| Crystal | Space group | Case | Theory | Remark | Result |
|---|---|---|---|---|---|
| the gas-phase dissociative ionization e⁻ + Cu(NH2)(acac) → Cu(acac) + NH2⁺ + 2 e⁻ | - | acac: acetylacetonato | ωB97M-V//ωB97X-D3(BJ) | not checked against measurements; the double hybrid and the other functionals disagree | thermochemical threshold energy at 0 K 13.46 eV |
| decomposition of adsorbed Al(N(CH3)2)(acac) to adsorbed Al(acac) and N(CH3)2 fragments on CoAl(110) with Al/Co termination | - | acac: acetylacetonate | harmonic transition-state theory on r2SCAN+rVV10//rev-vdW-DF2 | the same calculation in rev-vdW-DF2 missed its lab check on barriers; the slab's lower magnetic state isn't used | log10 of the forward rate constant in s⁻¹ (200 °C) 4.6; log10 of the forward rate constant in s⁻¹ (300 °C) 6.1; log10 of the forward rate constant in s⁻¹ (400 °C) 7.0; log10 of the backward rate constant in s⁻¹ (300 °C, per site at unit coverages) 7.9 |
| gas-phase reaction SiH3Br → SiH2 + HBr | - | - | PBE0-D3(BJ) | - | magnitude of the transition state's imaginary frequency 515 cm-1; Si-H distance in the transition state (breaking bond) 2.323 Å; Si-Br distance in the transition state (breaking bond) 2.791 Å; Br-H distance in the transition state (forming bond) 1.447 Å |
| hafnium(IV) oxide | #29 | Au_Hf | DD-RSH-CAM | - | emission width at 300 K (electron capture at charge -1) 0.85 eV |
| H-adsorbed NiSi(010) (21.3 atoms/nm² on the bare surface, Pnma setting with b shortest) | - | reaction H(g) → H(surface), A = 1.13 nm² per surface cell | r2SCAN+rVV10 | not checked against measurements; a rebuilt layer, which a real surface needn't reach; the starting surface has a lower form | mean reaction energy (from zero up to this coverage) -2.58 eV |
| dissociation of adsorbed SiH3F into adsorbed SiH2F and H on the Si/Ti-terminated Ti5Si3(0001) surface | - | - | optB88-vdW//rev-vdW-DF2 | not checked against measurements; the program warned about an electronic state | reaction energy (each species adsorbed separately) -0.93 eV |
| the aqueous cleavage of the Si-O bond of Si(OH)2F-OSi(OH)3 (a cluster model of SiO2) by H2F3⁻ | - | 3 further explicit waters, etchant at 1 mol/L, associative path | PBE0-D3(BJ)/SMD//B3LYP-D4 | this method missed its lab check | Gibbs energy of the product complex relative to the separated reactants (25 °C) -8.7 kJ/mol |
| O-deficient site (V_O) with 2 H added, close to the a-HfO2/a-InGaZn4O7 interface | - | depth in a-InGaZn4O7 = 6.7 Å, relative to interface 1 | hybrid DFT (HSE06) | one site in one model; a lower structure may be missing; not checked against measurements | binding energy (positive if bound) relative to 2 free H atoms (charge +2 before and after) 4.28 eV |
| monoclinic ZrO2(-111), hydroxylated (4.5 bridging OH per nm²) | - | reaction butanal → butanal* (bound by its C and its O), A = 1.33 nm², P = 10 Pa | transition-state theory on ωB97M-V//r2SCAN+rVV10 | r2SCAN+rVV10 missed its lab check on sticking probabilities; includes a rearrangement of the surface; with estimated vibrations | log10 of the rate constant of the reaction from the adsorbed state in s⁻¹ (250 °C) 10.3 |
| amorphous InGaZnO4 | - | Zn atom (neighbours O at 1.93, 2.06, 2.11 and 2.44 Å; H at 1.71 Å; nearest metal Zn at 2.72 Å; 1.71 Å from the defect) at an O vacancy holding two H (charge 0; as two H on metals; the missing O was bonded to 2 In, 1 Ga and 1 Zn; nearest metals Ga at 2.1 Å, In at 2.2 Å, Zn at 2.3 Å, In at 2.5 Å and Zn at 3.2 Å) | HSE06 ΔSCF on r2SCAN geometries | not checked against measurements; a learned potential made the glass | core-level Zn 2p binding-energy shift (relative to its element's mean in the defect-free film) -0.48 eV |
| pristine TiN(100) | - | reaction RuO4 → RuO3* + O* at a full inhibitor layer of trimethoxy(propyl)silane (bound by Si(nPr)(OMe)3 → SiC5H13O2* + CH3O*; 1.7 per nm²), A = 1.78 nm², P = 10 Pa | transition-state theory on optB88-vdW//r2SCAN+rVV10 | not checked against measurements; an unconfirmed saddle; other bonds change too; with estimated vibrations | log10 of the net rate per site in s⁻¹, ignoring competing reactions (150 °C) 4.3; log10 of the net rate per site in s⁻¹, ignoring competing reactions (250 °C) 4.3; log10 of the net rate per site in s⁻¹, ignoring competing reactions (350 °C) 4.2 |
| MgO | Fm-3m | Cl on O's site, charge +1, no free-carrier scattering, 1e20 defects/cm³ | r2SCAN + T-matrix and Boltzmann transport | this method missed its lab check on dopants that give free carriers; the defect's scattering is probably a little low | lattice thermal conductivity at 300 K (free paths limited by boundaries to 20 nm) 16.3 W/(m K); lattice thermal conductivity at 300 K (free paths limited by boundaries to 100 nm) 25.8 W/(m K); lattice thermal conductivity at 300 K (free paths limited by boundaries to 1000 nm) 35.1 W/(m K) |
| gaseous YOCl | - | name: chlorooxoyttrium | CCSD(T)//ωB97X-D3(BJ) | not checked against measurements | vertical ionization energy 9.45 eV; adiabatic ionization energy 9.00 eV; vertical electron affinity 1.33 eV; adiabatic electron affinity 1.44 eV; anion vertical detachment energy 1.47 eV |
| the reaction MoCl4* + Si* → MoCl3* + SiCl* on tetragonal MoSi2(112) | - | - | non-spin-polarized r2SCAN+rVV10//rev-vdW-DF2 | the same calculation in rev-vdW-DF2 missed its lab check; these minima needn't be the lowest | forward barrier from the local minimum just before the transition state 0.787 eV; reverse barrier from the local minimum just after the transition state 0.544 eV |
| gaseous LaCp2(hmds) | - | hmds: bis(trimethylsilyl)amido | PBE0-D3(BJ) | - | shortest La-C distance (centre to ligand) 2.819 Å; longest La-C distance (centre to ligand) 2.834 Å; La-N distance (centre to ligand) 2.336 Å; intrinsic atomic orbital charge on the central La 1.15 e; Bader charge on the central La 1.95 e |
| one Ta atom on free-standing monolayer h-BN with a single N vacancy | - | - | rev-vdW-DF2 on r2SCAN+rVV10 geometries | the same calculation in r2SCAN+rVV10 missed its lab check | energy relative to the free atom (at the transition state for passing through) -2.86 eV; energy relative to an adatom on the pristine sheet (at the transition state for passing through) -2.19 eV |